First-principles data

CsBSe3 (Cc, no. 9) by HSE06 -> computed minimum direct band gap 2.77 eV, computed band-gap energy (incl. SOC) 2.61 eV
Ca2ScIrO6 (C2/m, no. 12) by r2SCAN -> abs(m_spin) on Ir (SOC) 0.73 μ_B, abs(m_spin) on O (SOC) 0.11 μ_B, net spin magnetic moment including spin–orbit interaction 1.75 μB per formula unit